First-principles data

reaction Ru(dmbd)(CO)3(g) + 3 [Al(N(CH3)2)3]2(g) → RuAl6(s) + dmbd(g) + 9 HN(CH3)2(g) + 9 CH3NCH2(g) + 3 CO(g), dmbd: 2,3-dimethylbutadiene
functional: optB88-vdW//rev-vdW-DF2
remark: this method missed its lab check, putting depositions too far uphill
electronic contribution to the reaction energy: 23.12 eV
reaction Gibbs energy at 200 °C with all gaseous species at partial pressures of 1 bar: 7.46 eV
reaction Gibbs energy at 300 °C with all gaseous species at partial pressures of 1 bar: 4.46 eV
reaction Gibbs energy at 400 °C with all gaseous species at partial pressures of 1 bar: 1.49 eV

SrZrO3 (perovskite), single-domain Pnma film, (001) epitaxy, isotropic in-plane strain +2%, pseudocubic b ≥ a, lattice vectors held fixed, 0 K
functional: r2SCAN+rVV10 with PBEsol's Born charges and ε∞
remark: not checked against measurements
large-signal εr (E ⊥ film plane, ±1 MV/cm): 32.0
P(1 MV/cm) − P(0) along the film normal: 2.74 μC cm⁻²
ESD (1 MV/cm, field normal to film): 1.38 J/cm³

corundum (aluminum(III) oxide), defect pair of H in an interstitial position and the O self-interstitial, charge +1, C1 symmetry, atom: the defect's O, with 1 H, 1 O and 2 Al as neighbours
functional: DFT-r2SCAN
single-atom spring constant k_max along the stiffest direction with all other atoms clamped: 33.9 eV/Å²
middle eigenvalue of the on-site force-constant matrix with all other atoms held fixed: 18.2 eV/Å²
minimum principal value of the onsite force-constant tensor Φii (all other atoms clamped): 13.7 eV/Å²

CHNH2(ads) on Mo3Si(110) with Si termination
functional: rev-vdW-DF2
remark: this method missed its lab check
energy of formation from CH4(g), NH3(g) and H2(g): 0.81 eV

gas-phase dissociation InMe(OtBu) → InMe + OtBu
functional: PBE0-D3(BJ)//ωB97X-D3(BJ)
remark: not checked against measurements
dissociation energy at 0 K: 1.89 eV

the reaction CoCl* + H* → Co* + HCl* on Al/Co-terminated CoAl(110)
functional: RPBE//rev-vdW-DF2
remark: this method puts whole depositions too far uphill; the program warned about an electronic state; may include the slab's own magnetism
energy change of the surface reaction, each species adsorbed on its own: 1.89 eV

the gas-phase dissociative ionization e⁻ + InH2(NMe2) → InH(NMe2) + H⁺ + 2 e⁻
functional: r2SCAN-D4//ωB97X-D3(BJ)
remark: not checked against measurements
Eth (thermochemical, 0 K): 16.54 eV

bare Ir(111), Co atom (in C6H5CoO; bonded to 6 C, and to 3 Ir of the surface) of the adsorbed product of the step CoCp(CO)2 → Co(C5H5)(CO)* + CO*, coverage 0.98 per nm²
functional: RPBE ΔSCF on r2SCAN+rVV10 geometries
remark: not checked against measurements; the product may have lower forms; less sure for a transition metal in a compound
core-level Co 2p3/2 binding-energy shift (relative to Co bonded to 7 C in gaseous CoCp(CO)2, after adding the adsorbate-free surface's work function): -2.29 eV

Li2BaSi (space group No. 59), r²SCAN geometry, a < c < b setting
functional: r2SCAN + Boltzmann transport with a constant relaxation time
remark: this method missed its lab check on Hall coefficients for a constant mean free path; its Fermi surface is small, so slight doping could change this greatly; the mean Hall coefficient's sign depends on the scattering that is assumed; so anisotropic that a polycrystal's value can lie far from the mean
normal Hall coefficient at 295 K (low field along a, negative for n-type conduction): -114 ×10⁻¹⁰ m³/C
weak-field ordinary Hall coefficient at 295 K with the magnetic field along the b axis: -126 ×10⁻¹⁰ m³/C
ordinary part of the weak-field Hall coefficient at 295 K for H//c (RH < 0 if electron-like): 240 ×10⁻¹⁰ m³/C
ordinary ⟨RH⟩ (295 K, B → 0, orientation average): -0.153 ×10⁻¹⁰ m³/C

Al substituting for B in free-standing single-layer h-BN
functional: DFT-HSE06
remark: such sites, shapes and spins missed their lab check
total spin moment, charge state 0: 0.0 Bohr magnetons
nearest-neighbor distance of the Al atom (to N) in the 0 charge state: 1.72 angstrom
Bader charge of the Al atom in charge state 0: 2.46 e
total spin moment, charge state -1: 1 Bohr magnetons
nearest-neighbor distance of the Al atom (to N) in the -1 charge state: 1.82 angstrom
Bader charge of the Al atom in charge state -1: 1.71 e

Co substituting for Si at the coincidence interface of B20 CoSi(001) with N-terminated TiN(111), one antisite atom per 1.15 nm², matched at 6:15 surface cells, rotated by 0°, TiN strained by 1.5% and -2.4%
functional: DFT-r2SCAN
remark: not checked against measurements; an idealized interface, with no sites tried inside the TiN; the host has moments that may be an artifact; the interface was relaxed in a higher electronic state
free-surface segregation energy from a substitutional site in bulk CoSi (negative if bound) (antisite atom on the TiN fracture surface): -0.22 eV

reaction Ru(PhEt)(chd)* + O* → Ru(cyclo[C(CHCH3)CHCHCHCHCH])(chd)* + OH* on Ru(0001) precovered with 7.5 O per nm², 1.59 nm² cell, PhEt: ethylbenzene, chd: 1,3-cyclohexadiene
functional: r2SCAN+rVV10//rev-vdW-DF2
remark: the same calculation in rev-vdW-DF2 missed its lab check on clean surfaces' barriers
energy barrier measured from the isolated adsorbed reactants: 1.83 eV

HfZrO4 (hafnium zirconate) (space group No. 7), Mg atom occupying a Hf lattice site, spin magnetic moments of 0 and 1 μB in charge states 0 and -1, respectively
functional: HISS
remark: the same atoms are lower as another defect; one charge is never the lowest (negative U); this method missed its lab check
acceptor ionization energy (0/−1): 2.24 eV
(0/−1) acceptor level below the conduction band: 4.25 eV

initially bare NiAl(110), after adsorbing 17.3 Cl per nm², reaction 1/2 Cl2(g) → Cl(surface), 0.92 nm² cell
functional: RPBE//r2SCAN+rVV10
remark: r2SCAN+rVV10 missed its lab check; a rebuilt layer, which a real surface needn't reach
average reaction energy from zero to this coverage: -1.41 eV
avg. reaction energy, initial coverage 13.0 nm⁻², final coverage as stated: -1.15 eV

gas-phase reaction ZnH(OEt) → Zn + EtOH
functional: transition-state theory on CCSD(T)//PBE0-D3(BJ)
remark: not checked against measurements
log10 k∞ (s⁻¹) at 200 °C: -14.8
log10 k∞ (s⁻¹) at 300 °C: -9.8
log10 k∞ (s⁻¹) at 400 °C: -6.3

Si-for-Hf substitution at the (010)-plane 180° ferroelectric domain wall in o-phase (Pca2_1) HfO2, Pbca-type wall (tetragonal X2⁻ mode changes sign, polar layers in register), net charge 0, defect at fractional position (0, 0, 0) of the nonpolar parent, wall area 106 Å² per defect, wall migration by the shift-across path (O crosses the cation plane)
functional: HSE06 on r2SCAN+rVV10 geometries
remark: not checked against measurements
Ea for the wall step through the defect, easier direction: 1.075 eV
barrier to the wall stepping through the defect in the less favourable direction: 1.517 eV
overall energy barrier for the domain wall to pass the defect, easier direction: 2.020 eV
highest overall energy barrier for domain-wall motion past the defect in the harder direction: 2.029 eV
DW migration barrier, defect-free, same wall area: 1.720 eV

5-layer stack of WS2 in AbA BcB AbA BcB CaC stacking, registry given bottom first, anions in caps
functional: DFT (LDA)
remark: not checked against measurements; the LDA lacks long-range dispersion
interlayer binding energy per interface: 12.10 meV/Å²

amorphous InGaZnO4 of low density (5.24 g/cm³), O atom (bonded to 2 In and 2 Zn; 3.54 Å from the defect) at interstitial H (charge -1; as a hydroxyl; nearest metals Zn at 2.4 Å, In at 2.7 Å, Zn at 2.8 Å, In at 2.9 Å and In at 2.9 Å)
functional: LAK on r2SCAN geometries
remark: such values missed their lab check; a learned potential made the glass; it may ionize in a larger cell; metals trap two of the electrons, and in HSE06 such forms are almost never as stable as charge +1; the sign means little, as η is near 1
electric quadrupole coupling constant C_Q of the O-17 nucleus: 1.70 MHz

the gas-phase reaction Zr(CH2tBu)(NMe2)3 → Zr(NMe2)3 + CH2tBu
functional: r2SCAN-D4//PBE0-D3(BJ)
remark: not checked against measurements
bond strength as the dissociation enthalpy at T = 298 K: 267.5 kJ mol⁻¹

Ta substituting for Hf in a TaC(001)/monoclinic HfO2(001)/TaC(001) stack, 3.3 Å from the electrode's outer plane at interface 1, in the monoclinic HfO2, at a site bonded to 1 C + 5 O, 7.5×10¹³ per cm²
functional: LAK
remark: one site in one model; the defect moves or rebonds away from this site; includes another atom's leaving its site; includes a wider rearrangement of the stack; another form of the defect shifts it differently; only its sign was checked against measurements
shift in electron barrier height (positive if the EWF increases): 0.69 eV

inward diffusion of H at the Ni/Si-terminated NiSi(111) surface, axes b < a < c, 1.3 H atoms/nm², from its most stable site up to 2.15 Å deep to that 2.15 to 4.3 Å deep
functional: rev-vdW-DF2
remark: not checked against measurements
effective barrier for the overall process, ZPE not included: 0.40 eV
zero-point energy correction to the barrier: -0.01 eV
pre-exponential factor k0 of the rate coefficient at 300 °C: 9.7e+12 s⁻¹

the aqueous cleavage of the Si-Si bond of Si(SiH3)2(OH)-SiH3 (a cluster model of silicon) by water (helped by NH3), 3 further explicit waters, etchant at 1 mol/L, associative path
functional: PBE0-D3(BJ)/SMD//B3LYP-D4
remark: this method missed its lab check; rough, as its top isn't a saddle
Gibbs free energy of activation ΔG‡ at 25 °C for the greatest climb from the reactants or any previously reached minimum: 84.4 kJ mol⁻¹
decadic logarithm of the Eyring–Polanyi rate per bond in s⁻¹ at 25 °C with etchant at 1 mol dm⁻³: -2.0

polar orthorhombic (Pca21) HfO2, (111) film at +3% biaxial strain, uniform polarization reversal with oxygen crossing the cation planes, through Pbcm
functional: DFT-r2SCAN
remark: not checked against measurements
polarization switching barrier: 208.2 meV per formula unit
½ΔP on switching, c-axis component: 77.0 μC cm⁻²

wz-AlN:Mg,Ge with 25% Mg and 25% Ge as percentages of all cation sites, 0 GPa, Al24Mg12Ge12N48 quasirandom supercell, single configuration, one polar domain
functional: DFT-PBEsol
remark: not checked against measurements
second-order elastic constant C11: 311 GPa
second-order elastic constant C12: 118 GPa
second-order elastic constant C13: 95 GPa
second-order elastic constant C33: 303 GPa
second-order elastic constant C44: 91 GPa

diamond cubic elemental silicon, defect pair of B at a substitutional site and Zn at a substitutional site, most favourable atomic arrangement for each defect charge
functional: DFT-HSE06
remark: the spin is unsure
CTL (0/-1) referenced to the valence band edge, cell volume changed hydrostatically by -1.5%: 0.240 eV
CTL (0/-1) referenced to the valence band edge, cell volume changed hydrostatically by +1.5%: 0.246 eV
defect level (0/-1) above Ev with +2% biaxial strain in the (001) plane, in the energetically preferred orientation: 0.144 eV
thermodynamic transition level (0/-1) relative to the valence band maximum, uniaxial stress along [110] giving -1% strain, energetically preferred orientation: 0.175 eV
thermodynamic transition level (0/-1) relative to the valence band maximum, uniaxial stress along [110] giving +1% strain, energetically preferred orientation: 0.233 eV

dissociative electron attachment to gas-phase CHFClBr yielding Cl⁻ and CHFBr
functional: ωB97M-V//ωB97X-D3(BJ)
remark: not checked against measurements
Eth (thermochemical, 0 K): -0.11 eV

Ti(NEtMe)4 adsorbed on α-cristobalite SiO2(101) with 4.9 single silanols per nm², coverage 0.61 per nm², intact
functional: r2SCAN+rVV10
remark: at best metastable, as a reacted form is lower in r2SCAN+rVV10
shortest H···N hydrogen-bond distance (surface O-H donor): 1.73 angstrom
maximum change in Ti–N bond length upon adsorption: 0.060 angstrom
maximum change in C–N bond length upon adsorption: 0.021 angstrom

RuFCl → RuF + Cl (gas phase)
functional: CCSD(T)//ωB97X-D3(BJ)
remark: not checked against measurements
dissociation energy at 0 K: 4.37 eV

gaseous PtF2
functional: PBE0-D3(BJ)
remark: spin-orbit coupling is treated only roughly
magnitude of the dipole moment: 0.00 D
HOMO level: -8.69 eV
calculated HOMO-LUMO energy gap: 3.47 eV
ZPE: 10.5 kJ mol⁻¹
entropy at 298 K and standard pressure: 264 J/(mol K)
harmonic ν̃ of the most intense IR band: 741 cm^-1

rutile TiO2 with 2 Sc for Ti and 1 O vacancy in 8 formula units, lowest arrangement found, (110) film clamped to the lattice of SnO2, space group Cm
functional: DFT-PBEsol
remark: not checked against measurements; for one orientation of the dopants
strain energy with respect to the stress-free structure: 141.2 meV per formula unit
average in-plane normal stress (positive in tension): 13.3 GPa
imposed in-plane lattice strain via the basal cell edge (+ = tensile): 2.64 %
strain applied to the film plane via the c lattice parameter (tension positive): 5.53 %

gaseous AsHBr2, name: dibromoarsine
functional: binary-encounter-Bethe (BEB) theory on Hartree-Fock orbitals with an ωB97M-V threshold
remark: not checked against measurements
peak electron-impact TICS: 12.0 Å²
peak position of the electron-impact ionization cross section: 60 eV

α-germanium, Hf at a substitutional site, charge state 0, optimized geometry with off-center Hf, similar to an interstitial-vacancy complex
functional: r2SCAN + T-matrix and Boltzmann transport
remark: this method missed its lab check; rough, as it's largely extrapolated to long waves; rough, as its electronic state depends on the k-points
κL at 300 K with 1 × 10²¹ defects/cm³: 4.98 W m-1 K-1